| Crystal | Symmetry | Case | Method | Remark | Calculated band-gap energy [eV] |
|---|---|---|---|---|---|
| ordered GaTe$_{0.75}$S$_{0.25}$ | Cmmm | - | HSE06@PBE | doubtful: the step to a band edge, which was taken from another method's bands, may not hold here | 0.55 |
| TiCoIrAl | P4mm | constrained to the TiCoNiAl lattice | vdW-DF-cx | - | 0.00 |